Calculated properties

Compound  System  Theory  Remark  Net Mo growth per cycle (200 °C) [atoms/nm²]  Net Si growth per cycle (200 °C) [atoms/nm²]  Net Mo growth per cycle (300 °C) [atoms/nm²]  Net Si growth per cycle (300 °C) [atoms/nm²]  Net Mo growth per cycle (400 °C) [atoms/nm²]  Net Si growth per cycle (400 °C) [atoms/nm²]
MoF6/Si2H6 thermal ALD of MoSi2 on Mo/Si-terminated tetragonal MoSi2(110)  doses: 10 Pa for 2 s then 100 Pa for 10 s, with 5 s purges  a mean-field microkinetic model on RPBE//rev-vdW-DF2 (worse than guessing on published processes)  this model missed its lab check; some by-products' volatility is assumed; saturation is unsure, as dense layers rebuild the surface; self-limited growth; the amount may depend on the film's assumed reach  2.5  5.0  3.5  6.9  6.2  12